Calculations on orthorhombic BaO3 (Aea2) with optB88-vdW yield a volume of 17.5 Å³/atom.

Calculations on tetragonal Cu2HfSc3(1 1 0) (P4/mmm) (d_slab = 6.8 Å) with HSE yield a work function of 3.33 eV.

Calculations on a freestanding sheet of monoclinic TiCl3 (titanous chloride) (C2/c) (2L) with HSE12s yield a net magnetic moment of 0.25 μB/atom.

Calculations on a neutral Te_{S} center in orthorhombic S2TeZn3 (Imm2) (pure-element reservoirs, 30-atom supercell) with vdW-DF2 (remark: doubtful: it includes the strain energy of another functional's geometry) yield a formation energy of 2.20 eV.

Calculations on a neutral v_{In} center in monoclinic AlAs4Ga2In (C2/m) (pure-element reservoirs, 32-atom supercell) with GGA-PBEsol yield a formation energy of 1.03 eV.

Calculations on Ag2In2Sn (P4/mbm) with GGA-PBEsol yield a formation energy of 0.02 eV/atom.

With r²SCAN, we obtain for a Se_{Cl} center in cubic Cl6K2S (Fm-3m) (1 of 24 replaced) a substitution energy of 2.15 eV.

With GGA-PBEsol, we obtain for tetragonal NbRu4Y3(1 1 0) (P4/mmm) (d_slab = 11.6 Å) a density of states within about 0.2 eV of the Fermi level of 0.777 states/eV per atom.

In the lab, TiO2 (rutile, P42/mnm) shows an electron affinity of 4 eV (single crystal, derived from Au barrier height, assuming effective mass 9 m0, Au Schottky barrier). Calculations on a (0 1 0)-oriented surface of brookite (titanium(IV) oxide) (d_slab = 13.8 Å) with r²SCAN yield an electron affinity of 5.40 eV.

With PET-OMAD-S (machine-learned potential), we obtain for Y2PtTe (R3m) a formation energy of -1.26 eV/atom.

Calculations on the (11-20) surface of Na4AgCl5 (R-3m) (4.0 Å film) with HSE12 yield an ionization energy of 6.80 eV.

Calculations on the (11-20) surface of EuCdPb (P63mc) (5.0 Å film) with r²SCAN yield an ionization energy of 3.57 eV.

Calculations on hexagonal MoNi5 (P-62m) with r²SCAN+SOC yield a density of states within about 0.4 eV of the Fermi level of 1.092 states/eV per atom.

Calculations on a P_{O} center (2-fold site) in trigonal NaO8Rb3W2 (P-3m1) (1 of 16 replaced) with r²SCAN yield a substitution energy of 5.28 eV.

Calculations on a Co_{Pd} center (next to 8 Pd and 4 Sc) in tetragonal HfPd6Sc (P4/mmm) (1 of 24 replaced) with r²SCAN (remark: doubtful) yield a density of states within about 0.4 eV of the Fermi level of 0.214 states/eV per atom.

Calculations on a Te_{Se} center (next to 2 Ir and 1 Ni) in monoclinic IrNiSe4 (C2/m) (1 of 24 replaced) with r²SCAN+rVV10 yield a density of states within about 0.4 eV of the Fermi level of 0.409 states/eV per atom.

With r²SCAN+SOC, we obtain for tetragonal AsSc2(0 0 1) (P4/nmm) (d_slab = 14.8 Å) a work function of 2.51 eV.

Calculations on a neutral v_{Al} center in orthorhombic AlS3Y4 (Cmmm) (supercell of 32 atoms) with HISS yield a density of states within about 0.4 eV of the Fermi level of 0.324 states/eV per atom.

With HISS, we obtain for a Pb_{Bi} center in tetragonal BiSc4Te3 (I4/mmm) (1 of 4 replaced) a density of states within about 0.4 eV of the Fermi level of 0.489 states/eV per atom.

Calculations on tetragonal Al2CuSe4(1 0 1) (I-42m) (d_slab = 9.5 Å) with LDA (remark: doubtful: it includes the strain energy of another functional's geometry) yield a surface energy of 0.79 J/m2.

Calculations on the (11-20) surface of CaYPd4Al2 (P-6m2) (4.3 Å film) with r²SCAN yield a surface energy of 1.26 J/m2.

With HSE, we obtain for triclinic Cu4Ge2Hg2STe7 (P1) a calculated band gap of 0.40 eV.

With r²SCAN+SOC, we obtain for Ni substituting for Au in V4AuC3 (P63/mmc) (12.5% Ni) a density of states within about 0.4 eV of the Fermi level of 0.570 states/eV per atom.

Calculations on orthorhombic B6CLi (Amm2) with r²SCAN yield a volume of 7.4 Å³/atom.

With LDA, we obtain for tetragonal ordered La4Si0.5Ge2.5 (I-4) (remark: doubtful: the average over energy may be far from the value at the Fermi level itself, and can even change the other way) a density of states within about 0.4 eV of the Fermi level of 0.585 states/eV per atom.

Calculations on a neutral v_{Cu} center (10-fold site) in orthorhombic CaCuO2 (Cmmm) (supercell of 32 atoms) with GGA-PBEsol yield a density of states within about 0.4 eV of the Fermi level of 0.294 states/eV per atom.

With HSE, we obtain for a (10-10)-oriented surface of trigonal Ti2N (dititanium nitride) (P-31m) (d_slab = 11.8 Å) a density of states within about 0.2 eV of the Fermi level of 0.427 states/eV per atom.

With r²SCAN, we obtain for trigonal Al3CoRhRu(11-20) (P3m1) (d_slab = 4.1 Å) a mean distance to the nearest neighbour of 2.517 Å, a distance between the film's outermost nuclei of 2.740 Å and a shortest distance between two atoms of 2.515 Å.

With LDA, we obtain for cubic ordered W0.5Mo0.5(1 1 1) (Fd-3m) (d_slab = 3.6 Å) a work function of 3.82 eV.

With r²SCAN+SOC, we obtain for trigonal HfNZr (P3m1) a density of states within about 0.2 eV of the Fermi level of 0.795 states/eV per atom and a mean Fermi velocity of 2.963 10⁵ m/s.

With r²SCAN, we obtain for a neutral v_{Ga} center in monoclinic As4Ga2Sr3 (C2/c) (supercell of 36 atoms) a mean outward shift of the defect site's first shell of neighbours of -0.176 Å and a largest shift of a host atom of 1.029 Å.

Calculations on tetragonal MnNb2Si2 (P4/mbm) with r²SCAN+rVV10 (remark: not the ground state) yield a net magnetic moment of 0.60 μB/atom.